{"compound": "a-SiO2 with a surface OH coverage of 4.1 per nm²", "system": "reaction [C8H18O3P]* + Mo(CO)6 → [C8H18O3P]Mo(CO)5* + CO at a full inhibitor layer of octylphosphonic acid (bound by OctPO3H2 + OH* → PC8H18O3* + H2O; 4.1 per nm²), less one molecule per cell,, supercell area of 1.45 nm²", "method": "optB88-vdW//r2SCAN+rVV10", "remark": "not checked against measurements; an unconfirmed saddle; one patch of a glass that a learned potential made; the reference layer relaxed to a lower form; the slab has a lower form", "transition-state energy (relative to the separated reactants) [eV]": 1.31, "activation barrier (from the adsorbed state) [eV]": 2.01}
{"compound": "bare Cu(111) surface", "system": "reaction [C4H9S]* + SiH(NMe2)3 → NMe2* + [C4H9S]SiH(NMe2)2 (SiH(NMe2)3 = tris(dimethylamino)silane) at a full inhibitor layer of butanethiol (bound by BuSH → C4H9S* + ½ H2; 6.1 per nm²), lateral cell area 1.48 nm², under 10 Pa of gas", "method": "transition-state theory on rev-vdW-DF2//r2SCAN+rVV10", "remark": "not checked against measurements; a surface atom is drawn up, over an unknown barrier; an inhibitor lifts off the surface, over an unknown barrier; from a constrained structure, not a true saddle; with estimated vibrations", "log10 of the rate constant of the reaction from the adsorbed state in s⁻¹ (250 °C)": -34.4}